First-principles data

Ge4C in R3m, +2% biaxial strain in the (0001) plane | AM05 | mean density of states in a window of roughly ±0.2 eV centred on E_F: 0.109 states/eV per atom